DFT results

| Formula | Case | Method | Remark | (0/-2) charge transition level above the VBM of 4H-SiC [eV] |
|---|---|---|---|---|
| substitutional C at the Si site near the interface between SiO2 and the polar faces of 4H-SiC | 5.2 Å deep in a-SiO2 on C-face 4H-SiC (000-1), interface 2, 4 O neighbours | TASK | one site in one model; one charge is only metastable; not converged with the cell's size; the same calculation in HSE06 missed its lab check | 3.36 |